{"compound": "Al replacing one Si atom near the interface of the SiO2/Si(001) stack after H addition", "system": "in the silicon, 3.6 Å away from interface 1", "method": "r2SCAN", "remark": "one site in one model; one charge is only metastable; the passivant doesn't stay bonded at the defect; the same calculation in HSE06 missed its lab check", "transition level above valence band of Si (0/-2) [eV]": 1.26}
{"compound": "O vacancy with added 2 H near the interface of HfO2/SiO2 on Si(001) (model 2)", "system": "d = 0.0 Å into Si, interface 1: upper Si(001)/SiO2", "method": "HISS", "remark": "one site in one model; one charge is only metastable; the same calculation in HSE06 missed its lab check", "transition level above valence band of Si (+2/0) [eV]": -0.28, "transition level above valence band of Si (+1/0) [eV]": -1.19}
{"compound": "H_i in the interfacial region of Si3N4 on Si(111)", "system": "on the a-Si3N4 side, 3.1 Å from interface 2, bonds to Si: 2 at charge +1, 1 at charge -1", "method": "HSE06", "remark": "one site in one model; a metastable level; the H stays a proton, with its electrons on the stack's own atoms; not converged with the cell's size; its depth differs with its charge; this method missed its lab check", "transition level above valence band of Si (0/-1) [eV]": 0.96, "transition level below conduction band of Si (0/-1) [eV]": 0.17, "transition level above valence band of amorphous Si3N4 (0/-1) [eV]": 2.29, "transition level below conduction band of amorphous Si3N4 (0/-1) [eV]": 2.16}
{"compound": "H_i in the interfacial region of Al2O3 on Si(001)", "system": "lower Si(001)/a-Al2O3 interface 2, 1.0 Å into the Al2O3, coordinated to 1 O at q = +1, to 1 Si at q = -1", "method": "HSE06", "remark": "one site in one model; one charge is only metastable; its rebonding leaves an atom further out short of a bond; its depth differs with its charge; this method missed its lab check", "transition level above valence band of Si (0/-1) [eV]": -0.36, "transition level below conduction band of Si (0/-1) [eV]": 1.48, "transition level above valence band of amorphous Al2O3 (0/-1) [eV]": 2.99, "transition level below conduction band of amorphous Al2O3 (0/-1) [eV]": 2.45}